Simulation summary

When a (103) slab of CaNi2Ge2 (space group I4/mmm) (no spin) is calculated with PBEsol, the specific surface energy is 1.1 J/m2.
We ran HSE06 on HgBeSe2 (space group I-42d) and found that its calculated energy band gap is 1.9 eV.
We ran r2SCAN on Ba6Ni25S27 (space group Pm-3m) and found that its incompressibility is 67 GPa.
When Sb3Te2S2 (space group C2/m) is calculated with G0W0 from r2SCAN, the inelastic lifetime τ of 2 eV electrons in the G0W0 approximation is 5.8 fs, the electron inelastic mean free path λ at 2 eV in the G0W0 approximation is 3.5 nm, the electron inelastic mean free path λ at 5 eV in the G0W0 approximation is 1.5 nm, the G0W0 quasiparticle lifetime of holes 2 eV below the Fermi level is 12.8 fs and the inelastic scattering length of holes at 2 eV in the G0W0 approximation is 5.2 nm.
When CuAlTeS (space group Cc) (temperature: 600, bands: hse06, doping: 19) is calculated with Boltzmann transport with scattering in proportion to the density of states (r2SCAN's bands fitted to HSE06's, with spin-orbit coupling), the thermopower at n = 10¹⁹ cm⁻³ and T = 600 K with a scattering rate proportional to the density of states is -339 uV/K and the S (p = 10¹⁹ cm⁻³, T = 600 K, 1/τ ∝ DOS) is 270 uV/K.
We ran r2SCAN on the (11-20) surface of ThSc2Co9 (space group R-3m) and found that its specific surface energy is 2.0 J/m2.
When ordered ZnGe0.5Si0.5P2 (space group I-4) (carriers: electrons) is calculated with HSE06, the smallest HSE06 direct gap between the first and second conduction bands near the band edge (up to 5 eV) is 0.27 eV.
We ran PBEsol on Ca3SnN3 (space group R-3) (temperature: 300) and found that its κL along the c axis at room temperature from the phonon BTE with PBEsol is 3.34 W/m-K.
We ran PBEsol on Cs2Th3Te6 (space group C2/m) and found that its 300 K nanowire resistivity for a square cross section 8 nm on a side is 204.9 μΩ-cm.
We ran r2SCAN+U on Ga2V4O11 (space group P-1) and found that its frequency of the lowest Γ-point optical mode is 122 cm^-1.
We ran r2SCAN on CaPdAlSi2 (space group I-4m2) and found that its percentage of the positive CTE contribution offset by negative-Grüneisen modes at room temperature (r2SCAN) is 0.00 % and its r2SCAN full-QHA average linear CTE at room temperature is 15.4 ppm/K.
When a (10-11) slab of Sc3Al (space group P63/mmc) is calculated with r2SCAN, the specific surface energy is 1.5 J/m2.